DFT results

| Formula | Symmetry | Method | Result |
|---|---|---|---|
| Ag2AlBS4 | #82 | r2SCAN | calculated density 4.26 g/cm^3; E_compound − E_competing phases 29 meV/atom; cohesive energy 4.02 eV per atom |
| Y4PtCd | #216 | r2SCAN | calculated density 6.83 g/cm^3; E_compound − E_competing phases -13 meV/atom; cohesive energy 4.53 eV per atom; density of states at the Fermi level 0.85 per eV per atom |
| CuNpS2 | #14 | r2SCAN | calculated density 7.73 g/cm^3; E_compound − E_competing phases -19 meV/atom; cohesive energy 5.01 eV per atom |
| YScS2 | R-3m | r2SCAN | calculated density 4.24 g/cm^3; E_compound − E_competing phases 20 meV/atom; density of states at the Fermi level 0.49 per eV per atom |
| Sc2GeAs | #63 | r2SCAN | calculated density 4.95 g/cm^3; E_compound − E_competing phases 12 meV/atom; cohesive energy 4.93 eV per atom; density of states at the Fermi level 0.32 per eV per atom |
| fluoranil | #14 | r2SCAN+D4 | calculated density 2.10 g/cm^3; E_compound − E_competing phases 409 meV/atom |
| ordered YMg0.75Zn0.25 | #229 | r2SCAN | calculated density 3.89 g/cm^3; cohesive energy 3.04 eV per atom; density of states at the Fermi level 0.815 per eV per atom |
| Mg2Pt2Ga | #71 | r2SCAN | calculated density 9.79 g/cm^3; E_compound − E_competing phases -1 meV/atom; cohesive energy 4.36 eV per atom; density of states at the Fermi level 0.29 per eV per atom |